Calculated properties

When MgTi₄ (space group Immm, no. 71) is calculated with r2SCAN, the resistivity times mean free path along worst axis is 60.7 ×10⁻¹⁶ Ω m².

We ran r2SCAN on Sr₂Mg₃Zn₄Al (space group P4̄m2, no. 115) and found that its formation energy is -0.14 eV per atom.

We ran HSE06 on Dy₂NiMnO₆ (space group P2₁/c, no. 14) (remark: 4f levels left out) and found that its calculated band gap is 3.07 eV.

We ran r²SCAN+rVV10 on La₁₀C₄I₁₅ (space group P1̄, no. 2) and found that its electrons per atom (filled shells, La 5d) is 2.0, its electrons per atom (filled shells, La 4f) is 0.2, its band centre from the Fermi level (filled shells, La 4f) is -3.01 eV, its electrons per atom (filled shells, C 2p) is 3.0, its electrons per atom (filled shells, I 5p) is 5.2 and its band centre from the Fermi level (filled shells, I 5p) is -4.33 eV.

We ran HSE06 on Cs₅CdNi₄F₁₅ (space group P6₃/mmc, no. 194) and found that its calculated band gap is 5.96 eV.

When AgSnTeS₄ (space group Imma, no. 74) is calculated with r2SCAN, the interband ε2 (3 eV) is 14 and the interband ε2 (5 eV) is 7.9.

When BaLa₄Se₅ (space group C2/m, no. 12) is calculated with r²SCAN+rVV10, the interband ε2 (0.5 eV) is 44, the interband ε2 (0.75 eV) is 9.2, the interband ε2 (1 eV) is 3.9, the interband ε2 (1.25 eV) is 2.3, the interband ε2 (1.5 eV) is 1.9 and the interband ε2 (2 eV) is 2.8.

When CsDyS2 (space group R-3m) is calculated with r²SCAN+rVV10 (remark: 4f levels left out), the gap slope with pressure is -42.5 meV/GPa, the calculated gap slope with log volume is 2.05 eV, the calculated least direct gap slope with log volume is 1.62 eV and the hydrostatic bulk modulus is 48.3 GPa.

When SrZn3Al2 (space group Cmcm) is calculated with r2SCAN, the plasma frequency is 4.07 eV, the rms Fermi velocity is 7.43 ×10⁵ m/s, the resistivity times mean free path is 23.0 ×10⁻¹⁶ Ω m², the lowest plasma frequency is 2.65 eV, the highest plasma frequency is 4.94 eV and the resistivity times mean free path along best axis is 15.8 ×10⁻¹⁶ Ω m².

We ran r²SCAN with spin–orbit coupling on C₁₅H₁₅N₃OS (space group P1̄, no. 2) and found that its valence spin splitting is 0.00 meV, its valence spin splitting coefficient α is 0.00 eV Å, its conduction spin splitting is 0.00 meV and its conduction spin splitting coefficient α is 0.00 eV Å.

We ran r²SCAN+rVV10 on Ba2PdP2 (space group C2/m) and found that its absorption of a small sphere in water (400 to 700 nm) is 14 μm²/μm³ and its absorption of a small sphere in water (700 to 1350 nm) is 8.0 μm²/μm³.

When VP₂O₇ (space group P1̄, no. 2) is calculated with r²SCAN+U, the bulk over shear modulus is 1.09, the longitudinal sound speed is 5.76 km/s, the transverse sound speed is 3.70 km/s, the mean sound speed is 4.06 km/s, the Debye temperature is 521 K and the minimum lattice thermal conductivity is 1.4 W/(m K).

When MgZrAu₂Ga₂ (space group P6̄m2, no. 187) is calculated with r2SCAN, the permittivity at 633 nm (ε1) is 1.3 and the permittivity at 633 nm (ε2) is 17.

We ran r²SCAN+U on Sr₂MnRhO₆ (space group I4/m, no. 87) and found that its wavelength (dip in reflectance) is 490 nm and its reflectance (dip in reflectance) is 21 %.

When Co₅Ga₆ (space group Immm, no. 71) is calculated with r2SCAN, the mean Bader charge (Co) is -0.35 e and the mean Bader charge (Ga) is 0.29 e.

When Y₃Bi₅O₁₂ (space group I4̄3m, no. 217) is calculated with r2SCAN, the mean Bader charge (Y) is 2.29 e, the mean Bader charge (Bi) is 1.78 e and the mean Bader charge (O) is -1.31 e.